Calculated properties

According to ωB97M-V/SMD//B3LYP-D4, the H3PO4-assisted aqueous reaction Si(NH2)(OH)2-OSiH3 + H2O (Si–O cleavage, Si oxynitride cluster model) (3 further explicit waters, etchant at 1 mol/L, associative path) (remark: this method missed its lab check; no saddle was found, so a constrained structure stands in for it) has a TS3 electronic energy referenced to the free reactants (Si-O bond-breaking and H-transfer step) of -37.4 kJ/mol.

At the ωB97M-V//r2SCAN+rVV10 level, the reaction La(dmae)* + 2 Cl* → La vacancy + LaCl2(dmae)(g) (dmae = 2-dimethylaminoethoxide) at a top La atom (originally bonded to 8 Cl) on (10-10)-oriented LaCl3 surface (1.96 nm² cell) (remark: not checked against measurements) shows a desorption energy of the volatile etch product of 5.40 eV.

At the r2SCAN+rVV10 on rescaled rev-vdW-DF2 geometries level, a substitutional Ti atom in the top layer of Ru(10-11) (remark: the same calculation in rev-vdW-DF2 missed its lab check on pure metals) shows an E_sub (Ti replacing Ru, solid Ti and Ru as references) of -1.57 eV and a segregation energy E_seg with respect to the same type of site at a depth of 4.4 Å (negative if this site is favoured) of -0.41 eV.

According to r2SCAN+rVV10, one HCl molecule in OSG network (SiCOH) of composition Si30C10O55H30 with a third as many CH3 groups as silicon atoms (at one cell's bottleneck, centred 1.07 Å from the nearest atom of the undisturbed glass, closest contact H to O 1.76 Å, at the transition state) (remark: the glass is a bond-switching model; one of the path's saddles is unconfirmed, so the barrier may be too low; the top is approximate, as no saddle converged) has a total Bader charge of the molecule of -0.02 e, a bond distance within the molecule of 1.303 angstrom, a maximum host-atom displacement of 1.83 angstrom and a distortion energy of the glass matrix of 0.59 eV.